Simulation summary

When a surface Hf atom (bonded to 6 O, and to I of the adsorbate; 1.8 Å below the adsorbate-free surface's top heavy atom; one of 3 alike) beside reacted HfI4 (split into HfI3 (on Hf and O) and I (on Hf)) on hydroxylated (-111) face of monoclinic-phase HfO2 bearing 2.3 terminal and 2.3 bridging OH groups per square nanometer (surface coverage 0.76 nm⁻²) is calculated with HSE06 ΔSCF on r2SCAN+rVV10 geometries (remark: its lab check passed, but had no case like this; other products may be lower; less sure for a transition metal in a compound), the ΔE_B(Hf 4f7/2) relative to the substrate line is 0.09 eV.